Computed values

| Compound | Space group | Method | Result |
|---|---|---|---|
| Zn$_{5}$Te$_{4}$S | Imm2, No. 44 | r2SCAN with spin-orbit coupling | conduction-band-edge spin splitting calculated with r²SCAN 0.000 meV; linear spin-splitting coefficient at the conduction band minimum (r2SCAN) 0.15 eV Å; r2SCAN Rashba fraction of the CBM spin texture 100 %; r²SCAN single-axis weight of the spin polarisation at the bottom of the conduction band 57 %; overall weight of one spin axis in the CB-edge spin texture with the r2SCAN meta-GGA 57 %; valence-band-edge valley splitting calculated with r²SCAN 0.000 meV |
| BiCu$_{16}$Ga$_{15}$Te$_{16}$S$_{16}$ | P1, No. 1 | r2SCAN with spin-orbit coupling | conduction-band-edge spin splitting calculated with r²SCAN 4 meV; linear spin-splitting coefficient at the conduction band minimum (r2SCAN) 0.36 eV Å; r2SCAN Rashba fraction of the CBM spin texture 91 %; r²SCAN single-axis weight of the spin polarisation at the bottom of the conduction band 59 %; overall weight of one spin axis in the CB-edge spin texture with the r2SCAN meta-GGA 58 %; valence-band-edge valley splitting calculated with r²SCAN 0.000 meV |
| Ag$_{3}$BiSe$_{3}$ | R3c, No. 161 | r2SCAN with spin-orbit coupling | conduction-band-edge spin splitting calculated with r²SCAN 400 meV; valence-band-edge valley splitting calculated with r²SCAN 0.000 meV |
| Pb$_{2}$BrClF$_{2}$ | P4mm, No. 99 | r2SCAN with spin-orbit coupling | conduction-band-edge spin splitting calculated with r²SCAN 0.000 meV; linear spin-splitting coefficient at the conduction band minimum (r2SCAN) 0.02 eV Å; r2SCAN Rashba fraction of the CBM spin texture 0.00 %; valence-band-edge valley splitting calculated with r²SCAN 0.000 meV |